## IrB [P63/mmc]
r²SCAN results
net magnetic moment: 0.00 μB/atom

## CdMo4S8 [P6_3/mmc]
r²SCAN results
net magnetic moment: 0.00 μB/atom